DFT results

Compound & Symmetry & Case & Functional & Remark & Result \\
\hline
decomposition of adsorbed CH3CH to adsorbed CH3 and adsorbed CH on the Ru(0001) surface & - & - & r2SCAN+rVV10//rev-vdW-DF2 & the same calculation in rev-vdW-DF2 missed its lab check & transition-state energy relative to the adsorbed reactant 0.93 eV \\
gas-phase dissociative ionization e⁻ + nHexNH2 → NH2CH2CH2CH2CH2⁺ (rearranged) + C2H5 + 2 e⁻ & - & parent molecule: hexylamine & ωB97M-V//ωB97X-D3(BJ) & - & 0 K thermochemical limit for the reaction 8.82 eV \\
fragmentation [HfI]⁺ → [Hf]⁺ + I (gas phase) & - & - & ωB97M-V//ωB97X-D3(BJ) & not checked against measurements; includes a large, rough spin-orbit shift; spin-contaminated; an atom's spin-orbit lowering may be too small & dissociation energy at 0 K 2.95 eV \\
aqueous cleavage of the Si-O bond of Si(OH)-O at a corner of the prism Si6O9, on the edge between its two triangles, whose other corners bear H (a cluster model of SiO2) by HF with H3O⁺ & - & 3 more waters included explicitly, 1 mol dm⁻³ etchant with its components already associated, proceeds associatively & B3LYP-D4/C-PCM & this method missed its lab check & free energy difference at 25 °C between the two points that fix the ωB97M-V barrier (upper minus lower) 68.0 kJ/mol \\
monoclinic (P21/c) Hf0.5Zr0.5O2 where Gd and Ti occupy 12.5% and 6.25% of the cation sites and compensating vacancies occupy 3.12% of the O sites & - & relaxed lattice parameters and positions (zero stress), one Hf13Zr13Gd4Ti2O62 SQS, no configurational averaging & DFT-HSE06 & not checked against measurements & mean optical dielectric constant 4.32 \\
gaseous HOI & - & name: hypoiodous acid & ωB97X-D3(BJ) & - & distance between O and H 0.964 angstrom; distance between O and I 1.969 angstrom; hydrogen–oxygen–iodine angle 106 ° \\
TiSi2 & Cmcm, orthorhombic & F bound to the Si vacancy, minimum-energy site among the crystallographically distinct Si positions & RPBE on rescaled r2SCAN geometries & not checked against measurements & common logarithm of the vacancy content per matrix atom that puts half of the F in F–vacancy complexes at 100 °C -31.4; common logarithm of the vacancy content per matrix atom that puts half of the F in F–vacancy complexes at 400 °C -17.6; common logarithm of the vacancy content per matrix atom that puts half of the F in F–vacancy complexes at 800 °C -11.2 \\
Fe-doped monoclinic ZrO2 (P21/c) with Fe on 12.5% of cation sites and charge-compensating vacancies on 3.12% of O sites & - & relaxed lattice parameters and positions (zero stress), one Zr28Fe4O62 SQS, no configurational averaging & DFT-r2SCAN & not checked against measurements & shortest edge length of the pseudo-cubic unit cell 5.119 angstrom; bpc (apc ≤ bpc ≤ cpc) 5.205 angstrom; longest edge of the pseudocubic cell 5.297 angstrom \\